nickel silicide Ni2Si (space group Pnma), P bound to the Si vacancy, Si vacancy creation plus P insertion beside 9 Ni, chemical potentials set by P2 gas and pure silicon by PBEsol on rescaled r²SCAN geometries (remark: not checked against measurements) => heat of solution without zero-point correction -0.72 eV, heat of solution with the ZPE correction calculated in r2SCAN -0.69 eV